Simulation summary

Formula; Space group; System; Functional; Remark; Result; experiment
alpha-Si3N4; -; (10-10) plane strained biaxially by +2.4%; RPBE; -; me* 0.79 m_e; Si3N4 (amorphous): electron mass = 0.5 m_e (film, approximate value)
InGa7P8; P3m1; (0001) plane strained biaxially by +2%; PET-OMat-S (machine-learned potential); -; volume 22.3 Å3/atom; -
IrMn; P4/mmm; -; rSCAN; not the ground state; total magnetic moment per atom 1.51 μB per atom; -
Sr2AlTaO6; P4/mmm; (001) plane strained biaxially by +2%; PET-MAD-S 1.6 (machine-learned potential); -; "strain energy 10.61 meV per atom; mean in-plane stress (negative in compression) 6.825 GPa"; -
HgZnS2; P3m1; 3 GPa; PBE0@PBE; -; calculated direct band gap 1.986 eV; -
LuScSi2O7; C2; -; DFT (PBE); -; volume 12.4 Å3/atom; -
CrGa2O4; Fd-3m; -; DFT (PBE); not the ground state; volume 11.1 Å3/atom; -
layered LiTiO2; R-3m; ε_[1-100] = +0.8%, uniaxial; DFT (PBEsol); -; "a 2.893 Å; lattice parameter c 14.80 Å; ρ 4.051 g/cm³; mean nearest-neighbor separation 2.055 Å; distance from oxygen to the closest atom in its first coordination shell 2.041 Å; maximum distance from O to its first-shell neighbors 2.117 Å"; unstrained LiTiO2 (Fm-3m): density = 3.8 g/cm³ (powder, cubic, disordered Li and Ti)